Simulation summary

PBEsol gives ordered Cd0.5Zn0.5Se (R3m) an average volume per atom of 25.2 A^3/atom.

PET-MAD-S 1.6 (machine-learned potential) predicts that Pd2NCl (P42) has a lowest zone-centre optic mode frequency (negative when imaginary) of 25.87 cm-1.

PBEsol gives ordered Sn0.625Ge0.375 (Cm) (+2% uniaxial strain parallel to [010]) an average volume per atom of 30.2 A^3/atom.

LDA predicts that ordered PtS0.75Se0.75Te0.5 (Pm) (remark: doubtful: it includes the strain energy of another functional's geometry) has a ΔHf of -0.42 eV per atom.

PBE+U predicts that Ag2MnSe2O8 (C2/c) has a lattice constant a of 10.74 angstrom, a cell parameter along the b axis of 8.604 angstrom, a unit-cell parameter c of 9.926 angstrom and an angle β between the conventional lattice vectors a and c of 122.2 deg.

rev-vdW-DF2 gives Ag2PbPI (P3m1) a K0 of 41 GPa.

MACE-MPA-0 (machine-learned potential) predicts that gray antimony (Sb) (external pressure of 2 GPa) has a lowest zone-centre optic mode frequency (negative when imaginary) of 119.5 cm-1.

MACE-MPA-0 (machine-learned potential) gives TiPtSi (Pnma) (+2.4% biaxial strain in the (100) plane, other dimensions held) an E_strain of 23.89 meV atom⁻¹ and an average in-plane stress (tensile positive) of 9.879 GPa.